Calculated properties

We ran PBEsol on r2SCAN geometries on vacancy-assisted molybdenum migration in cubic ruthenium aluminide (RuAl) in Pm-3m, no. 221 (on Al's site, paired with a vacancy of Al) (remark: not checked against measurements; activation energies built on it missed their lab check) and found that its migration barrier (in all three dimensions) is 4.04 eV and its top of the highest hop in which the guest moves (above the lowest guest-vacancy pair) is 4.04 eV.

When the 8-formula-unit SrTiO3 perovskite supercell with 4 Ca substituted for Sr (one quasi-random cell, (001) film at +3% biaxial strain, space group Pm, pseudocubic axes a ≤ b, single domain at 0 K and fixed strain) is calculated with LDA (remark: the same calculation in r2SCAN+rVV10 missed its lab check; the perovskite cell's tilts and polarity may come from its cation order; for one orientation of the dopants; the cell is polar, so this may be a frozen ferroelectric's response; omits the quantum motion that keeps real SrTiO3 non-polar), the permittivity between fields of ±1 MV/cm (normal to the film) is 45.8, the polarization induced by 1 MV/cm (normal to the film) is 3.97 μC/cm² and the energy density stored at 1 MV/cm (normal to the film) is 1.98 J/cm³.

When an In atom (bonded to 5 O; 2.41 Å from the defect) at interstitial H (charge -1; as a hydroxyl; nearest metals Zn at 2.2 Å, In at 2.4 Å, In at 2.6 Å, Ga at 2.7 Å and Zn at 3.2 Å) in a-InGaZnO (In:Ga:Zn = 4:1:1) is calculated with LAK on r2SCAN geometries (remark: such values missed their lab check, which had only other elements; a learned potential made the glass; the structure isn't a minimum in HSE06; metals trap two of the electrons, and in HSE06 such forms are almost never as stable as charge +1; includes a lasting rearrangement of the glass), the quadrupole coupling C_Q of ¹¹⁵In is 174 MHz.

When a Ga atom (bonded to 4 O at 1.78 to 1.86 Å; 0.6 Å into the β-Ga2O3 from the interface) in a stack of amorphous SiO2 on β-Ga2O3(010) is calculated with r2SCAN ΔSCF on HSE06 geometries (remark: atoms' shifts narrowly missed their lab check; one small model of the interface), the core-level Ga 2p binding-energy shift (relative to the mean line inside the β-Ga2O3) is -0.05 eV.

We ran r2SCAN ΔSCF on r2SCAN+rVV10 geometries on an N atom (in C7H13HfN2; bonded to 2 H and Hf; accepting an H bond from O) of the adsorbed product of the step O-Hf(C5H5)(NMe2)2* + NH3 → O-Hf(C5H5)(NH2)(NMe2)* + HNMe2 (earlier: HfCp(NMe2)3 binds at O-H and loses NMe2 as HNMe2) on α-cristobalite SiO2(101) with 4.9 single silanols per nm² (coverage 0.61 per nm²) (remark: not checked against measurements; the product may have lower forms) and found that its core-level N 1s binding-energy shift (relative to N bonded to 3 H in gaseous NH3) is -1.72 eV, its initial-state part of the N 1s shift (relative to N bonded to 3 H in gaseous NH3) is 0.64 eV and its final-state (screening) part of the N 1s shift (relative to N bonded to 3 H in gaseous NH3) is -2.36 eV.

When H atom loss from the rearranged gas-phase RuH2(CO)⁺ ion to give RuH(CO)⁺ is calculated with ωB97M-V//ωB97X-D3(BJ) (remark: not checked against measurements; a ground state's spin is unsure), the dissociation energy at 0 K is 2.79 eV.

We ran optB88-vdW//rev-vdW-DF2 on CH3CN adsorbed on Ir(111) (remark: the same calculation in rev-vdW-DF2 missed its lab check on binding energies) and found that its harmonic free energy of adsorption at 10 Pa (200 °C) is 0.05 eV, its harmonic free energy of adsorption at 10 Pa (300 °C) is 0.31 eV and its harmonic free energy of adsorption at 10 Pa (400 °C) is 0.57 eV.

When the gas-phase reaction TiCl3(OPh) → TiCl3 + OPh is calculated with ωB97M(2)//PBE0-D3(BJ) (remark: not checked against measurements), the bond dissociation enthalpy at 298 K is 328.9 kJ/mol.

We ran transition-state theory on ωB97M-V//PBE0-D3(BJ) on the gas-phase reaction SnH3(NMe2) → SnH2 + HNMe2 (remark: not checked against measurements) and found that its log10 of the high-pressure rate constant in s⁻¹ (200 °C) is -7.9, its log10 of the high-pressure rate constant in s⁻¹ (300 °C) is -4.2 and its log10 of the high-pressure rate constant in s⁻¹ (400 °C) is -1.6.

We ran RPBE//rev-vdW-DF2 on the reaction Rh(C2H4)2(acac)(g) + 3/4 chd(g) → Rh(s) + 5/4 C6H6(g) + 2 C2H4(g) + 2 CO(g) + 11/4 H2(g) (acac: acetylacetonate, chd: 1,3-cyclohexadiene) (remark: this method missed its lab check, putting depositions too far uphill) and found that its electronic reaction energy is 2.32 eV, its reaction free energy with each gas at 1 bar (200 °C) is -2.65 eV, its reaction free energy with each gas at 1 bar (300 °C) is -3.52 eV and its reaction free energy with each gas at 1 bar (400 °C) is -4.38 eV.

We ran CCSD(T)//ωB97X-D3(BJ) on gaseous TiF(OH)2 (name: fluorodihydroxotitanium) (remark: not checked against measurements; spin-contaminated) and found that its adiabatic electron affinity is 0.41 eV and its anion vertical detachment energy is 0.99 eV.

We ran CCSD(T)//PBE0-D3(BJ) on the gas-phase reaction As(NMe2)3 + H2O → As(NMe2)2(OH) + HNMe2 (remark: not checked against measurements) and found that its reaction enthalpy at 298 K is -12.7 kJ/mol.

When gaseous TiCpMe2⁻ (triplet, anion of: (cyclopentadienyl)dimethyltitanium) is calculated with ωB97X-D3(BJ), the shortest Ti-C distance (center to ligand) is 2.226 Å, the longest Ti-C distance (center to ligand) is 2.449 Å, the C-Ti-C angle is 104 degrees, the smallest C-Ti-Cp angle is 127 degrees and the largest C-Ti-Cp angle is 129 degrees.

We ran rev-vdW-DF2 on the step in which adsorbed Mo(CH3)Cl4 and adsorbed H react to give adsorbed MoCl4 and adsorbed CH4 on Mo(321) (remark: the barrier may be far too high, as the path may not begin at the reactant's lowest pose) and found that its Mo-C distance in the transition state (breaking bond) is 2.33 Å, its C-H distance in the transition state (forming bond) is 1.38 Å, its magnitude of the transition state's imaginary frequency (rigid slab) is 757 cm-1, its net Bader charge on the adsorbate in the transition state is -1.55 e and its zero-point correction to the forward barrier is -0.03 eV.

We ran r²SCAN on the (V_C + V_Si) complex in 4H-silicon carbide in P63mc, no. 186 (4H polytype, charge -2, on the Si site with 4 C at 1.88 to 1.89 Å and the C site with 4 Si at 1.88 to 1.90 Å, atom: Si with 3 C at 1.88 Å, 1.9 Å from the defect) (remark: the vacancy's electrons may be shared out unevenly) and found that its Bader charge of Si (ground state) is 2.13 e and its change in the Bader charge of Si (from the perfect crystal) is -0.61 e.

When a (100) superlattice of rutile TiO2 and ZrO2 (2 and 1 cation planes in turn, stress-free, space group Pnn2, the ideal rutile cell's axes) is calculated with PBEsol on r2SCAN+rVV10 geometries (remark: not checked against measurements; the rutile cell can't hold a distortion that may lower it), the mean Born effective charge of Ti along a is 5.69 e, the mean Born effective charge of Ti along b is 5.99 e, the mean Born effective charge of Ti along c is 6.56 e, the mean Born effective charge of Zr along a is 6.45 e, the mean Born effective charge of Zr along b is 5.95 e and the mean Born effective charge of Zr along c is 6.45 e.